r2SCAN predicts that CsTiTaW<sub>7</sub>Si<sub>18</sub>N<sub>36</sub> (P-6m2, hexagonal) has a formation energy of -1.1 eV/atom.
HSE06+D3 predicts that LuAlTeS<sub>2</sub> (P-3m1, trigonal) has a calculated minimum direct band gap of 2.90 eV, a calculated band gap with SOC of 2.53 eV, a ρ<sub>calc</sub> of 5.11 g/cm^3 and a formation energy with respect to competing phases of 71 meV atom⁻¹.
r2SCAN predicts that Ti<sub>2</sub>AgC (P6<sub>3</sub>/mmc, hexagonal) (remark: the magnetic order is undecided) has a total magnetic moment per atom of 0.1 Bohr magnetons per atom.
r2SCAN+rVV10 predicts that the (32-50) surface plane of TlW<sub>3</sub>Te<sub>3</sub> (P6<sub>3</sub>/m, hexagonal) has a surface formation energy of 0.3 J m-2.
r2SCAN predicts that La<sub>2</sub>CuAl<sub>3</sub> (P6/mmm, hexagonal) has a formation energy of -0.4 eV/atom.
r2SCAN+rVV10 predicts that the (103) surface plane of Ga<sub>2</sub>SnBi<sub>2</sub> (I4/mmm, tetragonal) (remark: perhaps lowered by a distortion) has a surface formation energy of 0.5 J m-2.
r2SCAN+rVV10 predicts that Zn4S3Cl2 (Cmc21) has a ρ<sub>calc</sub> of 3.83 g/cm^3 and a cohesive energy of the solid of 3.11 eV/atom.
r2SCAN+rVV10 predicts that Cr<sub>23</sub>OsO<sub>72</sub> (Pm, monoclinic) (remark: the magnetic order is undecided) has a total magnetic moment per atom of 0.0 Bohr magnetons per atom.
a search for surface states (r2SCAN+rVV10) gives Tl<sub>3</sub>AsS<sub>3</sub> (R3m, rhombohedral) a calculated combined extension of occupied and unoccupied surface states into the gap of 0.00 eV, a calculated extension of filled surface states into the gap from the valence band edge of 0.00 eV and a calculated in-gap extent of unoccupied surface states below the bulk CBM of 0.00 eV.
BEEF-vdW gives a H interstitial (H<sub>i</sub>) in Ir<sub>3</sub>Si (I4/mcm, tetragonal) a binding energy of a single interstitial H atom of -0.79 eV, a volume change on inserting one H atom of 3.0 Å³ and a net cell magnetic moment change ΔM for one added H atom of 0.00 μB.
HSE06 gives MgCd<sub>3</sub>TeS<sub>3</sub> (P3m1, trigonal) a calculated energy band gap of 0.9 eV.
r2SCANh predicts that BiTa<sub>7</sub>V<sub>7</sub>ReO<sub>40</sub> (Cm, monoclinic) has a ρ<sub>calc</sub> of 4.87 g/cm^3 and a formation energy with respect to competing phases of 28 meV atom⁻¹.
r2SCAN+U predicts that Fe<sub>2</sub>CrO<sub>4</sub> (chromium ferrite) (P4<sub>1</sub>22, tetragonal) (remark: the magnetic order is undecided) has a site magnetic moment (max.) of 3.97 μB, a J<sub>s</sub> of 0.31 T and an energy gain of the FM state over the most stable alternative spin configuration of -75.8 meV per magnetic atom. As measured, Fe2CrO4 (Fd-3m) has a saturation moment per atom of 0.286 μB.
G0W0 with the Bethe-Salpeter equation (from r2SCAN) gives LiBaAl<sub>3</sub>N<sub>4</sub> (P4<sub>2</sub>/m, tetragonal) (remark: estimated for the indirect exciton, with the direct one at 3.85 eV) a calculated G0W0+BSE optical gap of 3.70 eV.
r2SCAN+U predicts that Ca3MoO6 (Ia-3) has an incompressibility of 120 GPa.
r2SCAN predicts that Na4V2O7 (P212121) has a formation energy of -2.4 eV/atom. In the lab, Na4V2O7 (phase not stated) shows a formation enthalpy of -2917 kJ/mol (hexagonal).
DD-r2SCANH with spin-orbit coupling gives Hf<sub>8</sub>O<sub>15</sub> (P1, triclinic) a calculated energy band gap of 2.8 eV.
r2SCAN predicts that MgCu<sub>2</sub>Be<sub>3</sub> (P6/mmm, hexagonal) has a formation energy of -0.1 eV/atom.
PBEsol gives CsB3H (I4/mmm) a V/N of 15 Å3/atom.
r2SCAN predicts that the (10-14) surface plane of RbPb<sub>26</sub>Se<sub>26</sub>F (R3m, rhombohedral) has a surface formation energy of 0.3 J m-2.
G0W0 from r2SCAN predicts that ferroelectric monobasic potassium phosphate has a lowest direct QP gap from one-shot GW starting from r2SCAN of 9.29 eV and a difference between the direct and fundamental band gaps (G0W0 from r2SCAN) of 0.00 eV. In experiments on KH2PO4 (I-42d), the band gap is 6.95 eV (298 K).
HSE06 predicts that Mg3SeS2 (Cmcm) has a calculated minimum direct band gap of 4.07 eV.
r2SCAN predicts that the (102) surface plane of CaCuN (P4<sub>2</sub>/mmc, tetragonal) has a surface formation energy of 1.4 J m-2.
HSE06 gives Sr<sub>2</sub>Bi<sub>3</sub>FeO<sub>12</sub> (P-1, triclinic) a calculated energy band gap of 1.7 eV.
HSE06 predicts that Ti<sub>6</sub>Al<sub>2</sub>O (Fm-3m, cubic) has a calculated minimum direct band gap of 0.32 eV.
DD-RSH-CAM with spin-orbit coupling gives NaAgScInO<sub>4</sub> (P2<sub>1</sub>/m, monoclinic) a calculated energy band gap of 4.1 eV.
r2SCAN gives Co3ZnGe4 (R-3m) an incompressibility of 143 GPa.
r2SCAN gives TiMnAl (Cmcm, orthorhombic) a formation energy of -0.3 eV/atom.
RPA, on RPBE's structures predicts that the (001) surface plane of WPtAg (I4mm, tetragonal) has a RPA adsorption energy of CO of -0.12 eV.
r2SCAN gives Sm2MgHfO6 (P21/c) an electronic contribution to the dielectric constant of 4.16, a minimum optical phonon frequency at q = 0 of 77 cm^-1 and a highest optical phonon frequency for q → 0 including the nonanalytic term of 693 cm^-1.
r2SCAN predicts that Cu<sub>7</sub>Se<sub>4</sub> (I4<sub>1</sub>, tetragonal) has a total magnetic moment per atom of 0.0 Bohr magnetons per atom.
r2SCAN+rVV10 gives a neutral Pb-site vacancy (VPb) in CsPb<sub>2</sub>BiSe<sub>2</sub>S<sub>2</sub> (R-3m, rhombohedral) a ΔM<sub>tot</sub> per vacancy of 0.00 μB.